First-principles data

Within rev-vdW-DF2, Ga substituting for Al in Sc3CoAl3Sn2 (P31m) (1 in 9) (remark: doubtful: it includes the strain energy of another functional's geometry) is found to have a substitution energy of 0.15 eV.
Within HSE, La$_4$Ni$_3$Pt$_3$Mn$_2$Si$_8$ (C2, monoclinic) is found to have a volume of 17.5 Å³ per atom.
Within GGA-PBEsol, SrMgAg$_2$Ga$_2$ (P$\bar{3}$m1, trigonal) is found to have a volume of 21.4 Å³ per atom.
Within HSE, PdAuIn$_2$ (P$\bar{3}$m1, trigonal) is found to have a density of states within about 0.2 eV of the Fermi level of 0.355 states/eV per atom and a mean Fermi velocity of 10.80 10⁵ m/s.